Computed values

1. intermetallic Ba₂Sr₃Mg₄ (space group P3̄m1): DFT (r2SCAN) mean Bader charge (Ba) 0.84 e, mean Bader charge (Sr) 1.05 e, mean Bader charge (Mg) -1.21 e
2. intermetallic Y₃Pd₁₂Cu (space group P4/mmm): DFT (r2SCAN) magnetisation 0.014 T, spin polarisation at Fermi level -3 %
3. potassium uranium titanium selenide (K₂UTiSe₄) (space group P2/m): r2SCAN+rVV10 electron density of states mass 1.5 m_e, effective density of conduction states at 300 K 4.6e+19 per cm³, distance to the next conduction band of its spin 0.21 eV, distance to the conduction bottom of the other spin 0.48 eV, hole mass 1.4 m_e, hole density of states mass 3.4 m_e
4. La5Pb3S (space group P63/mcm): DFT (r2SCAN) shear modulus 31.6 GPa, Young's modulus 79.5 GPa, Poisson ratio 0.26, density 7.73 g/cm³, hydrostatic bulk modulus 54.1 GPa, universal anisotropy index 0.24
5. barium indium antimonide (Ba₁₁InSb₉) (space group Iba2): r2SCAN+rVV10 distance to the next valence band 0.16 eV
6. intermetallic ZrRhCu (space group Cmcm): DFT (r2SCAN) nearest neighbours (Cu–Cu) 2.54 Å, nearest neighbours (Rh–Cu) 2.62 Å, nearest neighbours (Zr–Rh) 2.72 Å
7. Y₈As₃PTe₃ (space group R3̄m): r2SCAN+rVV10 nearest neighbours (Y–P) 2.82 Å, nearest neighbours (Y–As) 2.83 Å, nearest neighbours (Y–Te) 3.07 Å
8. C6H15NO2 (space group P-1): r2SCAN+rVV10 distance to the next valence band 0.07 eV
9. intermetallic MnRh₃In₂ (space group Cmmm): DFT (r2SCAN) states at the Fermi level per eV per atom of its element (Mn 3d) 0.14, states at the Fermi level per eV per atom of its element (Rh 4d) 0.24, states at the Fermi level per eV per atom of its element (In 5s) 0.012, states at the Fermi level per eV per atom of its element (In 5p) 0.11
10. gallium hafnium sulfide (GaHf₅S₈) (space group C2/m): DFT (r2SCAN) formation energy -1.53 eV/atom
11. silver manganese fluoride (Ag₃MnF₆) (space group P2₁/c): r2SCAN+U formation energy -1.84 eV/atom
12. Na₃NiAsO₇C (space group P2₁/m): r2SCAN+U magnetic moment 0.00 μB/atom
13. lanthanum platinum nitride (La₃PtN) (space group Pnma): DFT (r2SCAN) absorption of a small sphere in water (400 to 700 nm) 24 μm²/μm³, absorption of a small sphere in water (700 to 1350 nm) 7.6 μm²/μm³
14. FeAgSi₂O₆ (space group C2/c): hybrid DFT (HSE06) sizes of the largest moments within atomic spheres (Fe) 4.04 μB, sizes of the largest moments within atomic spheres (O) 0.10 μB
15. cesium calcium zinc fluoride (Cs₂CaZn₃F₁₂) (space group R3̄m): DFT (r2SCAN) plasma frequency 1.23 eV, rms Fermi velocity 1.84 ×10⁵ m/s, resistivity times mean free path 64.9 ×10⁻¹⁶ Ω m², lowest plasma frequency 0.43 eV, highest plasma frequency 1.48 eV, resistivity times mean free path along best axis 45.7 ×10⁻¹⁶ Ω m²
16. BaCdSb (space group C2/m): r2SCAN+rVV10 shifted to the HSE06 gap calculated onset above band gap 0.46 eV, onset of direct absorption at 10 per μm 1.72 eV, direct absorption at 589 nm 33 per μm, efficiency of an ideal solar cell 0.5 μm thick by direct absorption 16.4 %